HSEsol predicts that the (100) surface plane of NiBiTe in Pmn2_1 (11.9 Å slab) has a work function φ of 4.74 eV.

HISS predicts that a nanosheet of Ti2Sn3S4Se6 in Cm (2-layer slab) (remark: doubtful) has a valence band maximum below the vacuum level of 6.66 eV.

HSE gives a neutral Ca vacancy in Ca2VO3 in Immm (36-atom cell, from the pure elements) a formation enthalpy of 3.04 eV.

HSE gives the (001) surface plane of delta-PtBi2 (10.4 Å slab) (remark: doubtful) a DOS near EF (about ±0.2 eV) of 0.385 states/eV per atom.

r2SCAN+rVV10 predicts that FeB-type YCu in Pnma has a DOS near EF (about ±0.4 eV) of 0.688 states/eV per atom.

GGA-PBEsol gives MgLaNiAl in Cmc2_1 a DOS near EF (about ±0.2 eV) of 0.431 states/eV per atom, a Voigt–Reuss–Hill shear modulus of 39.84 GPa, an E_VRH of 100.7 GPa, a ν_VRH of 0.264, a polycrystalline P-wave velocity of 4.881 km s⁻¹ and a shear sound speed (polycrystalline) of 2.763 km s⁻¹.

rVV10 gives PuCoAl in P-62m (remark: doubtful) a DOS near EF (about ±0.4 eV) of 2.040 states/eV per atom, a near-EF spin polarization of 65.57 % and a largest single-site spin moment (m_max) of 4.838 Bohr magnetons.

PET-MAD-S 1.6 (machine-learned potential) gives a neutral silver monovacancy in Ba2AgZn4Al3 in P-4m2 (40-atom host supercell, chemical potentials taken from the elemental phases) a formation enthalpy of 0.76 eV.